Relaxed structures from a DFT study of Ga on Pt's site at the 1/2⟨110⟩ 60° dislocation in Pt (Fm-3m)

They can include metastable forms and reference structures, such as a clean host or a free molecule. Learned potentials proposed many of the starting structures, and made any amorphous part.

The defect in the dipole's cell (GaPt629), relaxed in PBEsol with the first 414 atoms held:
630
Lattice="42.2779 0 -0.6929 1.1936 27.1104 0.6847 0 0 8.3149" pbc="T T T"
Pt 19.886 1.14 -0.294
Pt 40.86 10.074 -0.264
Pt 42.398 12.442 -0.335
Pt 14.929 1.365 -0.198
Pt 28.166 5.28 -0.194
Pt 23.306 5.441 -0.23
Pt 25.012 7.633 -0.173
Pt 39.349 7.726 -0.17
Pt 36.134 9.88 -0.16
Pt 41.211 3.319 -0.053
Pt 37.839 5.403 -0.083
Pt 29.799 7.508 -0.136
Pt 34.577 7.553 -0.115
Pt 31.403 9.778 -0.118
Pt 26.667 9.852 -0.117
Pt 23.578 12.271 -0.046
Pt 20.491 14.74 0.061
Pt 22.11 16.962 0.119
Pt 6.497 8.136 0.16
Pt 19.104 19.406 0.208
Pt 20.867 21.591 0.25
Pt 3.283 10.302 0.276
Pt 22.611 23.738 0.27
Pt 1.832 7.935 0.397
Pt 19.376 26.111 0.375
Pt 3.902 3.552 0.641
Pt 0.425 5.613 0.55
Pt 2.385 1.282 0.67
Pt 5.384 5.79 0.67
Pt 7.409 1.505 0.841
Pt 22.359 1.022 1.047
Pt 17.409 1.259 1.143
Pt 24.053 3.176 1.091
Pt 12.444 1.446 1.191
Pt 19.124 3.394 1.151
Pt 9.064 3.68 1.159
Pt 30.59 5.237 1.244
Pt 25.738 5.352 1.16
Pt 20.866 5.542 1.173
Pt 15.929 5.752 1.247
Pt 27.405 7.556 1.227
Pt 22.625 7.728 1.214
Pt 41.734 7.829 1.162
Pt 38.498 9.97 1.181
Pt 14.135 3.605 1.255
Pt 35.419 5.313 1.308
Pt 40.266 5.507 1.277
Pt 10.762 5.854 1.346
Pt 32.19 7.507 1.269
Pt 36.963 7.631 1.253
Pt 17.899 7.949 1.26
Pt 13.284 8.148 1.343
Pt 29.034 9.793 1.27
Pt 33.769 9.811 1.255
Pt 24.306 9.941 1.27
Pt 19.616 10.17 1.302
Pt 25.925 12.167 1.324
Pt 42.171 1.156 1.377
Pt 8.763 8.133 1.436
Pt 14.958 10.408 1.369
Pt 21.236 12.392 1.36
Pt 16.558 12.638 1.411
Pt 22.828 14.614 1.423
Pt 2.049 26.11 1.411
Pt 7.009 26.345 1.436
Pt 10.299 10.499 1.458
Pt 11.866 12.784 1.473
Pt 18.149 14.861 1.467
Pt 13.451 15.044 1.499
Pt 8.742 15.061 1.545
Pt 19.773 17.083 1.526
Pt 15.062 17.283 1.539
Pt 10.327 17.362 1.539
Pt 7.154 19.589 1.536
Pt 3.893 21.74 1.505
Pt 8.726 21.892 1.52
Pt 5.439 24.047 1.453
Pt 5.625 10.413 1.583
Pt 7.17 12.741 1.56
Pt 4.032 14.919 1.631
Pt 5.595 17.263 1.58
Pt 21.477 19.298 1.577
Pt 16.719 19.502 1.596
Pt 11.931 19.631 1.558
Pt 13.566 21.857 1.617
Pt 10.327 24.161 1.561
Pt 4.186 8.041 1.68
Pt 0.937 10.184 1.742
Pt 2.468 12.557 1.679
Pt 18.426 21.693 1.653
Pt 20.14 23.853 1.695
Pt 15.229 24.049 1.711
Pt 21.849 25.993 1.715
Pt 11.971 26.372 1.709
Pt 16.908 26.219 1.792
Pt 2.878 5.714 1.933
Pt 1.406 3.435 2.005
Pt 4.893 1.414 2.082
Pt 6.46 3.672 2.175
Pt 42.398 12.442 2.437
Pt 19.886 1.14 2.478
Pt 9.943 1.492 2.474
Pt 21.594 3.28 2.498
Pt 23.306 5.441 2.541
Pt 40.859 10.074 2.507
Pt 14.929 1.365 2.573
Pt 16.637 3.508 2.587
Pt 28.166 5.28 2.577
Pt 18.411 5.65 2.59
Pt 8.079 5.824 2.644
Pt 29.799 7.508 2.636
Pt 25.012 7.633 2.599
Pt 39.349 7.726 2.602
Pt 20.252 7.835 2.617
Pt 36.134 9.88 2.612
Pt 41.211 3.319 2.719
Pt 11.615 3.668 2.662
Pt 37.839 5.403 2.688
Pt 13.394 5.828 2.683
Pt 34.577 7.553 2.657
Pt 15.576 8.061 2.684
Pt 31.403 9.778 2.654
Pt 26.667 9.852 2.654
Pt 21.955 10.049 2.667
Pt 17.285 10.295 2.717
Pt 23.578 12.271 2.726
Pt 11.017 8.177 2.773
Pt 12.629 10.482 2.798
Pt 18.898 12.518 2.77
Pt 14.214 12.732 2.826
Pt 20.491 14.74 2.833
Pt 2.986 23.939 2.84
Pt 4.534 26.236 2.789
Pt 6.497 8.136 2.932
Pt 7.97 10.47 2.898
Pt 9.519 12.784 2.899
Pt 15.803 14.967 2.87
Pt 11.096 15.078 2.904
Pt 22.11 16.962 2.891
Pt 17.423 17.193 2.923
Pt 7.96 17.331 2.938
Pt 12.695 17.344 2.923
Pt 4.767 19.512 2.939
Pt 9.541 19.634 2.925
Pt 6.312 21.83 2.886
Pt 11.142 21.902 2.95
Pt 7.883 24.131 2.87
Pt 9.486 26.403 2.935
Pt 3.283 10.302 3.048
Pt 4.817 12.664 3.001
Pt 6.387 15.004 2.968
Pt 3.231 17.173 3.01
Pt 19.104 19.406 2.98
Pt 14.325 19.58 2.967
Pt 20.867 21.591 3.021
Pt 15.994 21.783 3.035
Pt 22.611 23.738 3.042
Pt 12.779 24.121 3.044
Pt 1.679 14.814 3.077
Pt 17.681 23.958 3.103
Pt 19.376 26.111 3.147
Pt 1.832 7.935 3.169
Pt 14.443 26.308 3.173
Pt 0.425 5.613 3.322
Pt 2.385 1.282 3.441
Pt 3.902 3.552 3.412
Pt 5.385 5.79 3.442
Pt 7.409 1.505 3.613
Pt 22.359 1.022 3.818
Pt 17.409 1.259 3.915
Pt 24.053 3.176 3.863
Pt 19.124 3.394 3.923
Pt 9.064 3.68 3.931
Pt 25.738 5.352 3.931
Pt 20.866 5.543 3.944
Pt 41.734 7.829 3.933
Pt 12.444 1.446 3.963
Pt 14.135 3.605 4.027
Pt 30.59 5.237 4.016
Pt 40.266 5.507 4.048
Pt 15.929 5.752 4.018
Pt 32.19 7.507 4.04
Pt 27.405 7.556 3.998
Pt 36.963 7.631 4.025
Pt 22.625 7.728 3.986
Pt 17.9 7.949 4.032
Pt 29.034 9.793 4.042
Pt 33.769 9.811 4.026
Pt 24.306 9.941 4.042
Pt 38.498 9.97 3.953
Pt 42.171 1.156 4.149
Pt 35.419 5.313 4.079
Pt 10.763 5.854 4.118
Pt 13.284 8.148 4.114
Pt 19.616 10.17 4.074
Pt 14.958 10.408 4.14
Pt 25.925 12.167 4.095
Pt 21.236 12.392 4.132
Pt 8.763 8.133 4.208
Pt 10.299 10.499 4.23
Pt 16.558 12.638 4.183
Pt 11.866 12.784 4.245
Pt 22.828 14.614 4.195
Pt 18.149 14.861 4.239
Pt 5.439 24.047 4.225
Pt 2.049 26.11 4.182
Pt 7.009 26.345 4.208
Pt 7.17 12.741 4.331
Pt 13.451 15.044 4.271
Pt 8.742 15.061 4.316
Pt 19.773 17.083 4.298
Pt 15.062 17.283 4.311
Pt 10.327 17.362 4.311
Pt 21.477 19.298 4.349
Pt 7.153 19.589 4.308
Pt 11.931 19.631 4.33
Pt 3.893 21.74 4.277
Pt 8.726 21.892 4.292
Pt 10.327 24.161 4.332
Pt 5.625 10.413 4.355
Pt 2.468 12.557 4.45
Pt 4.032 14.919 4.403
Pt 5.595 17.263 4.352
Pt 16.719 19.502 4.367
Pt 18.426 21.693 4.425
Pt 13.566 21.857 4.389
Pt 4.186 8.041 4.452
Pt 0.937 10.184 4.514
Pt 20.14 23.853 4.467
Pt 15.229 24.049 4.482
Pt 21.849 25.992 4.487
Pt 11.971 26.372 4.48
Pt 16.908 26.219 4.564
Pt 2.878 5.714 4.705
Pt 1.406 3.435 4.777
Pt 4.894 1.414 4.854
Pt 6.46 3.672 4.947
Pt 19.886 1.14 5.25
Pt 9.943 1.492 5.246
Pt 42.398 12.442 5.208
Pt 14.929 1.365 5.345
Pt 21.594 3.28 5.27
Pt 28.166 5.28 5.349
Pt 23.306 5.441 5.313
Pt 40.859 10.074 5.279
Pt 16.638 3.508 5.359
Pt 11.615 3.668 5.433
Pt 18.412 5.65 5.362
Pt 8.079 5.824 5.416
Pt 29.799 7.508 5.408
Pt 25.012 7.633 5.37
Pt 34.577 7.553 5.428
Pt 39.349 7.726 5.373
Pt 20.252 7.835 5.389
Pt 31.403 9.778 5.425
Pt 26.667 9.852 5.426
Pt 36.134 9.88 5.384
Pt 21.955 10.049 5.439
Pt 41.211 3.319 5.491
Pt 37.839 5.403 5.46
Pt 13.394 5.828 5.455
Pt 15.576 8.061 5.456
Pt 11.017 8.177 5.545
Pt 17.285 10.295 5.489
Pt 23.578 12.271 5.498
Pt 18.898 12.518 5.542
Pt 12.629 10.482 5.569
Pt 14.214 12.732 5.597
Pt 20.491 14.74 5.604
Pt 15.803 14.967 5.641
Pt 2.986 23.939 5.612
Pt 7.883 24.131 5.642
Pt 4.534 26.236 5.56
Pt 6.497 8.136 5.703
Pt 7.97 10.47 5.67
Pt 9.519 12.784 5.67
Pt 6.387 15.004 5.739
Pt 11.096 15.078 5.675
Pt 22.11 16.962 5.663
Pt 17.423 17.193 5.695
Pt 7.96 17.331 5.71
Pt 12.695 17.344 5.695
Pt 4.767 19.512 5.711
Pt 9.541 19.634 5.697
Pt 14.325 19.58 5.739
Pt 6.312 21.83 5.658
Pt 11.142 21.902 5.722
Pt 9.486 26.403 5.706
Pt 3.283 10.302 5.819
Pt 4.817 12.664 5.772
Pt 1.679 14.814 5.848
Pt 3.231 17.173 5.782
Pt 19.104 19.406 5.751
Pt 20.867 21.591 5.793
Pt 15.994 21.783 5.807
Pt 22.61 23.738 5.813
Pt 12.779 24.121 5.815
Pt 1.832 7.935 5.94
Pt 17.68 23.958 5.875
Pt 19.376 26.111 5.919
Pt 14.443 26.308 5.944
Pt 0.425 5.613 6.093
Pt 2.385 1.282 6.213
Pt 3.902 3.552 6.184
Pt 5.385 5.79 6.213
Pt 7.409 1.505 6.384
Pt 22.359 1.022 6.59
Pt 24.053 3.176 6.634
Pt 17.409 1.259 6.687
Pt 12.444 1.446 6.735
Pt 19.124 3.394 6.695
Pt 9.064 3.68 6.702
Pt 25.738 5.352 6.703
Pt 20.866 5.543 6.716
Pt 41.734 7.829 6.705
Pt 38.498 9.97 6.725
Pt 14.135 3.605 6.798
Pt 30.59 5.237 6.788
Pt 40.266 5.507 6.82
Pt 15.929 5.752 6.79
Pt 32.19 7.507 6.812
Pt 27.405 7.556 6.77
Pt 36.963 7.631 6.797
Pt 22.625 7.728 6.758
Pt 17.9 7.949 6.803
Pt 29.034 9.793 6.814
Pt 33.769 9.811 6.798
Pt 24.306 9.941 6.814
Pt 19.616 10.17 6.846
Pt 42.171 1.156 6.921
Pt 35.419 5.313 6.851
Pt 10.762 5.854 6.889
Pt 13.284 8.148 6.886
Pt 14.958 10.408 6.912
Pt 25.925 12.167 6.867
Pt 21.236 12.392 6.904
Pt 8.763 8.133 6.98
Pt 10.299 10.499 7.002
Pt 16.558 12.638 6.954
Pt 11.866 12.784 7.017
Pt 22.828 14.614 6.966
Pt 18.149 14.861 7.011
Pt 13.451 15.044 7.042
Pt 3.893 21.74 7.048
Pt 5.439 24.047 6.996
Pt 2.049 26.11 6.954
Pt 7.009 26.345 6.979
Pt 5.625 10.413 7.126
Pt 7.17 12.741 7.103
Pt 8.742 15.061 7.088
Pt 19.773 17.083 7.07
Pt 5.595 17.263 7.123
Pt 15.062 17.283 7.083
Pt 10.327 17.362 7.083
Pt 21.477 19.298 7.12
Pt 16.719 19.502 7.139
Pt 7.153 19.589 7.08
Pt 11.931 19.631 7.101
Pt 8.726 21.892 7.063
Pt 10.327 24.161 7.104
Pt 4.186 8.041 7.224
Pt 2.468 12.557 7.222
Pt 4.032 14.919 7.174
Pt 18.426 21.693 7.196
Pt 13.566 21.857 7.16
Pt 20.14 23.853 7.239
Pt 0.937 10.184 7.286
Pt 15.229 24.049 7.254
Pt 21.849 25.992 7.259
Pt 16.908 26.219 7.336
Pt 11.971 26.372 7.252
Pt 1.406 3.435 7.549
Pt 2.878 5.714 7.477
Pt 4.893 1.414 7.625
Pt 6.46 3.672 7.718
Pt 9.943 1.492 8.018
Pt 21.594 3.28 8.042
Pt 16.637 3.508 8.131
Pt 18.411 5.65 8.134
Pt 11.615 3.668 8.205
Pt 8.079 5.824 8.187
Pt 13.393 5.828 8.227
Pt 20.252 7.835 8.16
Pt 15.576 8.061 8.227
Pt 21.955 10.049 8.211
Pt 11.017 8.177 8.317
Pt 17.285 10.295 8.261
Pt 12.629 10.482 8.341
Pt 18.898 12.518 8.314
Pt 4.533 26.236 8.332
Pt 7.97 10.47 8.442
Pt 14.214 12.732 8.369
Pt 9.519 12.784 8.442
Pt 15.803 14.967 8.413
Pt 11.096 15.078 8.447
Pt 6.312 21.83 8.429
Pt 2.986 23.939 8.384
Pt 7.883 24.131 8.414
Pt 4.817 12.664 8.544
Pt 6.387 15.004 8.511
Pt 17.423 17.193 8.467
Pt 7.96 17.331 8.482
Pt 12.695 17.344 8.467
Pt 4.767 19.512 8.483
Pt 9.541 19.634 8.468
Pt 14.325 19.58 8.511
Pt 11.142 21.902 8.493
Pt 9.485 26.403 8.478
Pt 1.679 14.814 8.62
Pt 3.231 17.173 8.554
Pt 15.994 21.783 8.578
Pt 17.68 23.958 8.647
Pt 12.779 24.121 8.587
Pt 14.443 26.308 8.716
Pt 24.827 0.916 -0.369
Pt 29.766 0.758 -0.259
Pt 26.505 3.087 -0.283
Pt 39.259 14.589 -0.262
Pt 37.697 12.224 -0.211
Pt 31.405 2.974 -0.126
Pt 33.005 5.248 -0.096
Pt 28.277 12.091 -0.077
Pt 32.985 12.086 -0.123
Pt 29.862 14.352 -0.053
Pt 34.555 14.409 -0.139
Pt 34.718 0.794 -0.005
Pt 39.686 1.034 0.011
Pt 36.289 3.097 -0.03
Pt 25.169 14.496 0.01
Pt 31.441 16.664 -0.042
Pt 26.772 16.728 0.05
Pt 28.449 18.99 0.074
Pt 30.906 21.28 0.082
Pt 23.828 19.182 0.159
Pt 25.79 21.382 0.169
Pt 27.593 23.532 0.165
Pt 29.295 25.689 0.245
Pt 32.647 23.415 0.322
Pt 24.326 25.876 0.276
Pt 34.319 25.613 0.624
Pt 39.344 25.865 0.75
Pt 36.375 21.342 0.815
Pt 37.828 23.596 0.792
Pt 42.799 23.826 0.778
Pt 41.309 21.533 0.868
Pt 27.292 0.828 1.032
Pt 39.897 19.212 1.019
Pt 40.049 12.33 1.114
Pt 41.607 14.703 1.06
Pt 38.442 16.845 1.139
Pt 28.956 3.015 1.164
Pt 35.34 12.139 1.224
Pt 36.911 14.475 1.189
Pt 35.225 18.995 1.239
Pt 32.248 0.731 1.284
Pt 33.846 3.009 1.329
Pt 30.633 12.063 1.289
Pt 32.21 14.37 1.291
Pt 33.753 16.699 1.278
Pt 37.198 0.912 1.404
Pt 38.746 3.205 1.353
Pt 27.515 14.404 1.366
Pt 29.104 16.654 1.389
Pt 30.723 18.958 1.406
Pt 24.443 16.838 1.474
Pt 26.152 19.072 1.504
Pt 28.3 21.307 1.513
Pt 30.111 23.467 1.55
Pt 2.381 19.417 1.588
Pt 33.698 21.327 1.592
Pt 23.317 21.482 1.602
Pt 25.094 23.628 1.603
Pt 26.806 25.772 1.62
Pt 0.868 17.07 1.682
Pt 31.794 25.643 1.776
Pt 35.291 23.463 2.082
Pt 36.84 25.734 2.123
Pt 41.838 25.988 2.121
Pt 40.328 23.711 2.186
Pt 42.276 19.314 2.333
Pt 38.866 21.431 2.272
Pt 24.827 0.917 2.402
Pt 40.79 16.962 2.445
Pt 29.762 0.77 2.514
Pt 26.505 3.087 2.489
Pt 39.26 14.588 2.51
Pt 37.537 19.105 2.503
Pt 31.408 2.979 2.646
Pt 32.985 12.082 2.647
Pt 37.697 12.223 2.56
Pt 34.557 14.396 2.631
Pt 36.1 16.725 2.599
Pt 36.291 3.097 2.742
Pt 33.005 5.25 2.675
Pt 28.278 12.093 2.694
Pt 29.863 14.355 2.718
Pt 31.433 16.645 2.729
Pt 32.966 19.016 2.739
Pt 34.722 0.798 2.767
Pt 39.684 1.035 2.782
Pt 25.169 14.496 2.782
Pt 26.771 16.726 2.821
Pt 28.445 18.986 2.843
Pt 30.994 21.288 2.847
Pt 23.828 19.181 2.931
Pt 25.792 21.382 2.944
Pt 1.467 21.637 2.913
Pt 27.595 23.535 2.938
Pt 29.295 25.691 3.018
Pt 24.326 25.876 3.049
Pt 32.695 23.439 3.104
Pt 34.329 25.629 3.395
Pt 42.802 23.827 3.55
Pt 39.346 25.865 3.521
Pt 36.361 21.342 3.585
Pt 41.317 21.532 3.638
Pt 37.837 23.591 3.568
Pt 27.292 0.831 3.804
Pt 41.607 14.703 3.832
Pt 39.895 19.21 3.79
Pt 28.957 3.015 3.937
Pt 40.049 12.33 3.886
Pt 38.442 16.845 3.908
Pt 35.341 12.133 3.997
Pt 36.911 14.473 3.958
Pt 35.225 18.998 4.018
Pt 32.251 0.732 4.057
Pt 33.847 3.01 4.101
Pt 38.746 3.205 4.125
Pt 30.632 12.061 4.061
Pt 27.514 14.402 4.138
Pt 32.208 14.354 4.064
Pt 33.762 16.658 4.055
Pt 37.199 0.91 4.177
Pt 29.099 16.653 4.163
Pt 24.442 16.837 4.246
Pt 30.709 18.961 4.176
Pt 26.153 19.072 4.276
Pt 28.329 21.311 4.27
Pt 30.135 23.474 4.312
Pt 2.381 19.417 4.36
Pt 23.323 21.483 4.374
Pt 25.098 23.629 4.376
Pt 26.808 25.773 4.391
Pt 0.868 17.07 4.454
Pt 33.665 21.299 4.454
Pt 31.803 25.642 4.538
Pt 35.288 23.464 4.846
Pt 36.842 25.73 4.896
Pt 41.837 25.988 4.893
Pt 38.868 21.43 5.039
Pt 40.326 23.711 4.957
Pt 42.273 19.315 5.105
Pt 24.828 0.917 5.174
Pt 40.79 16.961 5.217
Pt 29.771 0.758 5.288
Pt 26.505 3.087 5.261
Pt 37.697 12.224 5.332
Pt 39.259 14.589 5.282
Pt 37.537 19.106 5.277
Pt 31.407 2.976 5.418
Pt 33.005 5.249 5.447
Pt 32.985 12.08 5.421
Pt 34.556 14.395 5.404
Pt 36.101 16.716 5.37
Pt 34.721 0.796 5.539
Pt 36.289 3.097 5.513
Pt 28.277 12.092 5.466
Pt 29.862 14.352 5.49
Pt 31.429 16.636 5.503
Pt 32.958 18.976 5.508
Pt 39.686 1.035 5.553
Pt 25.169 14.496 5.553
Pt 26.77 16.727 5.594
Pt 28.445 18.987 5.615
Pt 30.933 21.279 5.614
Pt 23.83 19.182 5.702
Pt 25.804 21.384 5.714
Pt 1.467 21.637 5.686
Pt 27.604 23.535 5.705
Pt 29.298 25.694 5.786
Pt 24.326 25.877 5.82
Pt 32.687 23.4 5.903
Pt 34.326 25.622 6.169
Pt 37.815 23.583 6.343
Pt 42.798 23.826 6.322
Pt 39.342 25.863 6.293
Pt 36.342 21.334 6.358
Pt 41.308 21.533 6.412
Pt 27.294 0.827 6.575
Pt 41.607 14.703 6.603
Pt 39.895 19.21 6.562
Pt 28.957 3.013 6.707
Pt 40.049 12.33 6.658
Pt 36.911 14.475 6.732
Pt 38.441 16.845 6.68
Pt 32.248 0.725 6.829
Pt 30.632 12.061 6.833
Pt 35.34 12.139 6.77
Pt 32.208 14.363 6.839
Pt 33.753 16.686 6.843
Pt 35.233 18.991 6.784
Pt 37.204 0.916 6.948
Pt 33.846 3.009 6.873
Pt 38.746 3.205 6.896
Pt 27.514 14.402 6.909
Pt 29.102 16.652 6.938
Pt 24.443 16.837 7.018
Pt 30.715 18.956 6.952
Pt 26.153 19.071 7.048
Pt 28.322 21.308 7.045
Pt 2.38 19.417 7.132
Ga 33.748 21.345 7.116
Pt 23.32 21.483 7.144
Pt 30.111 23.469 7.086
Pt 25.096 23.629 7.145
Pt 0.868 17.07 7.225
Pt 26.808 25.772 7.162
Pt 31.799 25.622 7.31
Pt 35.246 23.432 7.628
Pt 40.32 23.711 7.727
Pt 36.841 25.737 7.664
Pt 41.836 25.988 7.664
Pt 38.857 21.431 7.811
Pt 42.273 19.315 7.877
Pt 40.789 16.962 7.989
Pt 37.54 19.102 8.046
Pt 36.102 16.723 8.147
Pt 32.975 19.212 8.248
Pt 1.465 21.637 8.456
